Computed values

## SiClF adsorbed on Si-terminated Mo5Si3(110)
rev-vdW-DF2 results
remark: this method missed its lab check
E_form using HF, SiH4, HCl and H2 gases as references: -3.02 eV

## surface decomposition of SiH3* to SiH2* + H* on the Si termination of TiSi2(111) in the C54 phase
r2SCAN+rVV10//rev-vdW-DF2 results
remark: not checked against measurements
energy change of the surface reaction, each species adsorbed on its own: -0.22 eV

## WF6 adsorbed on 4H-SiC(0001), with one H on each top Si atom, coverage 1.02 per nm², intact
rev-vdW-DF2//r2SCAN+rVV10 results
remark: not checked against measurements
E_ads (negative for stable adsorption): -0.18 eV

## vacancy of B in free-standing monolayer h-BN
HSE06 hybrid DFT results
remark: the conduction band edge is a weakly bound state; such values missed their lab check
(0/1-) charge transition level below the CBM: 3.42 eV
(1-/2-) charge transition level below the CBM: -0.42 eV

## a-InZnO (In:Zn = 1:1), O atom (neighbours Zn at 1.91 Å (which has 4 O), In at 2.15 Å (5 O), In at 2.19 Å (6 O), In at 2.20 Å (6 O)), quenched, defect-free, sample ID 3, 1 eV broadening applied, energy calibrant: measured ZnO peak
r2SCAN with a full core hole results
remark: such values missed their lab check; a learned potential made the glass
O K-edge XANES onset energy at σ = 0.25 Mb: 531.91 eV
normalized first moment of the O K-edge XAS spectrum over 528–548 eV: 538.31 eV
O K-edge NEXAFS peak position (1st of 2): 533.4 eV
E_peak (O K-edge XAS, 2nd of 2 peaks): 539.6 eV

## Ir interstitial in a-HfO2, q = +3, E_F = E_g/2 above the VBM, average of the lowest-energy sites of all cells
HSE06 on r2SCAN geometries results
remark: not checked against measurements; a learned potential made the glass; the glass settled further in some cells
solution energy relative to a free Ir atom: -3.31 eV

## gas-phase reaction Hf(CH3)2Cp2 + cyclo[OSiH2OSiH2OSiH2] → Hf(OSiH2OSiH2OSiH2CH3)(CH3)Cp2, second reactant: a molecular model of a siloxane ring of three Si; surface modeled: silica
ωB97X-D3(BJ) results
ΔS‡(298 K, 1 bar) relative to separated reactants on the singlet surface: -228.4 J/(mol K)
ΔZPVE from the separated reactants to the singlet TS: 16.8 kJ mol⁻¹

## gas-phase dissociative ionization e⁻ + Al(OEt)2 → Al(OEt) + OEt⁺ (rearranged) + 2 e⁻
CCSD(T)//ωB97X-D3(BJ) results
remark: not checked against measurements
thermochemical threshold at 0 K: 9.05 eV

## an O vacancy with added H near the interface of La-doped HfO2/SiO2 on Si(001), 0.2 Å into the amorphous HfO2 from interface 2, the first interface of SiO2 with HfO2
HSE06 hybrid DFT results
remark: one site in one model; includes a wider rearrangement of the stack; a lower structure may be missing; the passivant doesn't stay bonded at the defect; its depth differs with its charge; not checked against measurements
energy of the passivation reaction with respect to free H2 molecules, for a Fermi level at the center of the Si bandgap (negative values exothermic): 0.43 eV

## antipolar orthorhombic Pbca ZrO2, epitaxially strained to the (001) plane of the polar phase at -2% biaxial strain, in its own lowest-energy orientation
r2SCAN+rVV10 results
average Bader charge per Zr atom: 2.69 e
average Bader charge per O atom: -1.34 e

## the gas-phase dissociative ionization e⁻ + RuCl3Br → RuCl3 + Br⁺ + 2 e⁻
CCSD(T)//ωB97X-D3(BJ) results
remark: not checked against measurements; some of this molecule's thresholds have a large triples correction; a ground state's spin is unsure
thermochemical threshold at 0 K: 13.61 eV

## YReB4 (Pbam, #55), r²SCAN geometry, c < a < b setting
HSE06 hybrid DFT results
G/A (ballistic) across (111): 0.214 ×10¹⁵ S/m²

## gas-phase dissociative electron attachment e⁻ + Ge(vinyl)4 → Ge(vinyl)3⁻ + C2H3
ωB97M-V//ωB97X-D3(BJ) results
remark: not checked against measurements
thermochemical threshold at 0 K: 2.00 eV

## gaseous ReMe, name: methylrhenium
ωB97X-D3(BJ) results
Re–C distance: 2.042 Å

## indium phosphide (InP), magnesium atom occupying an indium lattice site (Mg_In), charge -1, defect conc. 1E20 cm-3, w/o free-carrier scattering
HSE06 (partly with r2SCAN force constants) + T-matrix and Boltzmann transport results
remark: the same calculation in r2SCAN missed its lab check on dopants that give free carriers; the defect's scattering is probably a little low; the change in the bonds probably reaches beyond the atoms calculated
average phonon-defect scattering rate at 0.5 THz due to force-constant changes only: 0.013 ns⁻¹
average phonon-defect scattering rate at 1 THz due to force-constant changes only: 0.28 ns⁻¹
average phonon-defect scattering rate at 1.5 THz due to force-constant changes only: 2.9 ns⁻¹
average phonon-defect scattering rate at 2 THz due to force-constant changes only: 13 ns⁻¹
average phonon-defect scattering rate at 3 THz due to force-constant changes only: 18 ns⁻¹

## methylated amorphous SiO2 (a model of SiOCH), with 2.8 Si-CH3 and 1.4 OH per nm², reaction O-H* + Si3H8 → O-SiH(SiH3)2* + H2, 1.45 nm² cell
optB88-vdW//r2SCAN+rVV10 results
remark: r2SCAN+rVV10 missed its lab check on barriers; one patch of a glass that a learned potential made; the slab may have a lower form
energy barrier with respect to the adsorbed state: 1.65 eV
saddle-point energy relative to the isolated reactants: 0.94 eV

## substrate-free HfO2 film with a thickness of 2 cation layers, cut parallel to the (111) plane of the polar Pca21 crystal, spontaneous polarization along c, positive termination gains 1 F⁻ and negative termination has 1 O swapped for F, both per 45 Å²
r2SCAN+rVV10 results
remark: not checked against measurements
γ_surf (mean of both faces, relative to the crystal and free HF and H2O at 0 K): 1.08 J/m2
relative energy (references: monoclinic P21/c bulk, free HF and free H2O, 0 K): 803.8 meV per cation
energy of the parent bulk crystal relative to the bulk monoclinic (P21/c) phase: 44.8 meV per cation
E(modified film + released H2O) − E(bare film + consumed HF), per pair of charges added to the faces: -2.918 eV
ΔE_vac (P+ surface minus P− surface): 0.63 eV
Δ(E_vac − E_VBM) relative to the bare film (bulk VBM, mean of the two faces): 0.30 eV

## a-InZnO (In:Zn = 5:1), O atom (bonded to 3 In and 1 Zn; 2.57 Å from the defect) at an O vacancy holding two H (charge +2; as one H on metal and a hydroxyl; the missing O was bonded to 4 In and 1 Zn; nearest metals Zn at 2.0 Å, In at 2.3 Å, In at 2.6 Å, In at 2.7 Å and In at 2.8 Å)
r2SCAN meta-GGA results
remark: not checked against measurements; a learned potential made the glass; without the cell's charged background, about 0.2 eV higher per unit of positive charge; with the core hole its sign may differ
initial-state O 1s core-level binding energy shift relative to the O average in the defect-free film: 0.08 eV
initial-state oxygen 1s core-electron binding energy minus that of the same atom without the defect: 0.42 eV

## gas-phase dissociative electron attachment e⁻ + SnF(dmamp) → SnF⁻ + dmamp, dmamp: 1-dimethylamino-2-methyl-2-propoxo
PBE0-D3(BJ)//ωB97X-D3(BJ) results
remark: not checked against measurements
thermochemical threshold at 0 K: 2.93 eV

## gaseous IrOI, name: iodooxoiridium
binary-encounter-Bethe (BEB) theory on Hartree-Fock orbitals with an ωB97M-V threshold results
remark: not checked against measurements; its ionization threshold is unsure; Hartree-Fock's electronic state may differ from DFT's; a ground state's spin is unsure; spin-contaminated
10 eV total electron ionisation (EI) cross-section: 0.0935 Å²
12 eV total electron ionisation (EI) cross-section: 0.709 Å²
15 eV total electron ionisation (EI) cross-section: 2.25 Å²
20 eV total electron ionisation (EI) cross-section: 4.81 Å²
30 eV total electron ionisation (EI) cross-section: 8.12 Å²
50 eV total electron ionisation (EI) cross-section: 10.6 Å²

## Pt (Fm-3m), adsorbed atomic H on the (111) surface, unreconstructed, with the A step (close-packed, with a square microfacet), on the vicinal (557) surface with terraces 13.6 Å wide, one H per 8.3 Å of step, with H at the step, in an hcp hollow, bonded to 1 Pt of the step's foot and 2 Pt of the terrace
DFT (PBEsol) results
Δz above the unrelaxed step-edge atoms: -1.21 Å
lateral position relative to the bulk-terminated step edge (lower-terrace side positive): 3.24 Å
d_min(H-Pt): 1.83 Å

## silicon (Si), substitutional hafnium impurity (Hf_Si), neutral, Hf relaxed off-center
PBEsol (partly with r2SCAN force constants) + T-matrix and Boltzmann transport results
remark: the same calculation in r2SCAN missed its lab check; from a small supercell, whose images affect the defect strongly
critical defect concentration for a 10% drop in κ_L at 300 K: 9.3e+17 cm⁻³
critical defect concentration for a 50% drop in κ_L at 300 K: 2.5e+19 cm⁻³

## gas-phase bond fission of SnF2Cl yielding SnFCl + F
r2SCAN-D4//ωB97X-D3(BJ) results
remark: not checked against measurements
BDE at 0 K: 2.94 eV

## Al-decorated (10-13)[1-210] symmetric tilt grain boundary in hcp Ru, 1.5 at/nm² of solute
r2SCAN meta-GGA results
remark: this method missed its lab check
solute segregation energy from its most stable site in bulk Ru to the most favourable segregation site (negative for exothermic segregation): -0.51 eV